Calculated properties

Within r²SCAN shifted to the HSE06 gap, OsTlNaF6 [P312] is found to have a refractive index for 589 nm light polarised normal to the c axis of 1.61 and a nc(589 nm) of 1.62.

vacancy-ordered double perovskite WCs2Cl6 was studied in HSE06, where its theoretical smallest direct band-gap energy Eg,dir equals 1.50 eV.

Within r²SCAN+U, CuNa2O2 [Immm] is found to have a magnetic moment per atom of 0.00 Bohr magnetons per atom.

Within r2SCAN, AlPt2Rh8 [C2/m] is found to have an avg. Bader vol. (Rh) of 14.6 Å3, an avg. Bader vol. (Pt) of 15.7 Å3 and an avg. Bader vol. (Al) of 5.2 Å3.

Within r2SCAN, PtCuNaO4 [Imma] is found to have an abs(m_spin) on Cu (SOC) of 0.97 μB.

Within r2SCAN, Ru5GeSi4 [P4/mmm] is found to have an avg. Bader vol. (Ru) of 15.1 Å3, an avg. Bader vol. (Ge) of 11.7 Å3 and an avg. Bader vol. (Si) of 9.7 Å3.

IrFeKO6 [C2] was studied in r²SCAN+U, where its energy above the convex hull equals 107 meV/atom, its mass density equals 4.74 g/cm³ and its formation energy with SOC equals -1.112 eV per atom.

TlLu3C [Pm-3m] was studied in r2SCAN, where its mean atoms-in-molecules (AIM) charge on Lu equals 1.56 e, its mean atoms-in-molecules (AIM) charge on Tl equals -2.32 e and its mean atoms-in-molecules (AIM) charge on C equals -2.36 e.

Within r2SCAN, CaMg4Pd2 [P42/mnm] is found to have an interband contribution to ε2 at 3 eV of 5.5 and an interband contribution to ε2 at 5 eV of 2.9.

Pu2KF8 [C2/m] was studied in r²SCAN+U, where its per-atom electron population of the occupied F(2p) states equals 5.5 and its fluorine 2p band centre (filled states only, Fermi level at zero) equals -5.23 eV.

RbVH2P2O6 [Cmc21] was studied in r²SCAN+U, where its elastic stiffness C44 equals 14.4 GPa, its elastic stiffness C55 equals 14.1 GPa and its elastic stiffness C66 equals 46.0 GPa.

Within r2SCAN, Ni5Sc6 [Immm] is found to have an elastic stiffness C11 of 153 GPa, an elastic stiffness C12 of 69.2 GPa, an elastic stiffness C13 of 75.6 GPa, an elastic stiffness C22 of 167 GPa, an elastic stiffness C23 of 65.9 GPa and an elastic stiffness C33 of 150 GPa.

VPbTlBr6 [P312] was studied in r²SCAN+U+rVV10, where its Curie temperature equals 4.7 K, its mean-field transition temperature TMF equals 9.8 K, its Curie–Weiss temperature equals 9.8 K and its spin-wave bandwidth equals 3.8 meV.

CeAg2NaCl6 [P21/c] was studied in r²SCAN+U, where its per-atom electron population of the occupied Ag(4d) states equals 9.9, its centroid of the occupied Ag 4d PDOS (E_VBM = 0) equals -2.38 eV, its per-atom electron population of the occupied Ce(5d) states equals 1.5, its per-atom electron population of the occupied Ce(4f) states equals 1.2, its centroid of the occupied Ce 4f PDOS (E_VBM = 0) equals -0.19 eV and its per-atom electron population of the occupied Cl(3p) states equals 5.5.

Within r2SCAN, AlCaGe [P63/mmc] is found to have a lightness in the CIE L*a*b* color space of 75, a CIELAB red-green coordinate a* of 2, a b* (CIELAB color) of -1 and a chroma (C*ab) of 2.

Within r2SCAN, GaSm [Cmcm] is found to have an incompressibility of 65 GPa.